First-principles data

Calculations on substitutional Pd on the Co site (site 3 of 3) in Co3Ta (I4/mmm) (substituted fraction x = 1/24) with r2SCAN (remark: doubtful: the cells may be in different spin or electronic states, so their differences needn't come from the stated change) yield a density of states within about 0.4 eV of the Fermi level of 0.774 states/eV per atom and a net spin moment of the cell of 17.3 μB.

Calculations on Rh substituting for Cu in CaCu2O3 (Pmmn) (25% Rh) with rev-vdW-DF2 yield a density of states within about 0.4 eV of the Fermi level of 0.428 states/eV per atom.

Calculations on MoHfN2 (Pnma) with r2SCAN yield a density of states within about 0.4 eV of the Fermi level of 0.253 states/eV per atom.

Calculations on a neutral N-site vacancy (site 1 of 2) in Zr2Y3N4 (P-3m1) (36-atom supercell) with r2SCAN-L yield a density of states within about 0.4 eV of the Fermi level of 0.447 states/eV per atom.

Calculations on substitutional C on the N site (next to 6 W) in MoW2N3 (P-6m2) (substituted fraction x = 1/12) with PBEsol yield a density of states within about 0.4 eV of the Fermi level of 0.487 states/eV per atom.

Calculations on Al4MgSr (P6/mmm) with PBEsol yield a density of states within about 0.4 eV of the Fermi level of 0.486 states/eV per atom.

Calculations on substitutional Sb on the Si site (site 1 of 5) in Ni4CoSi10 (C2/m) (substituted fraction x = 1/30) with LDA yield a density of states within about 0.4 eV of the Fermi level of 0.262 states/eV per atom.

With HSE06, we obtain for La4PtSeS2 (P2/m) a density of states within about 0.4 eV of the Fermi level of 0.490 states/eV per atom.

With r2SCAN+rVV10, we obtain for substitutional Al on the Ni site in L12 FeNi3 (substituted fraction x = 1/24) a density of states within about 0.4 eV of the Fermi level of 0.634 states/eV per atom, a spin polarisation near the Fermi level of -55.87 % and a largest spin moment on one atom of 3.198 μB.

With r2SCAN, we obtain for GeSb3 (R-3m) a density of states within about 0.4 eV of the Fermi level of 0.328 states/eV per atom.

With TASK, we obtain for a neutral W vacancy in Ta6WC7 (C2/m) (56-atom cell) a density of states within about 0.4 eV of the Fermi level of 0.273 states/eV per atom.

With r2SCAN, we obtain for substitutional S on the C site in TlHf2C MAX phase (x_S = 12.5%) a density of states within about 0.4 eV of the Fermi level of 0.282 states/eV per atom.